First-principles data

formula, space group, method, remark, result
tetragonal Cu1 La2 Sc1, #99, SCAN, -, ΔH_f -0.09 eV/atom
alpha-Bi2O3, P21/c, GGA-PBEsol, without LO-TO splitting, highest Γ-point phonon frequency 518 cm-1
orthorhombic In3 Zr1, #69, r2SCAN meta-GGA, -, mean atomic volume 22.4 A^3/atom
Ca2Ge2PAs3, C2, r2SCAN meta-GGA, -, lowest optical phonon frequency at Γ (imaginary shown as negative) 50.24 cm-1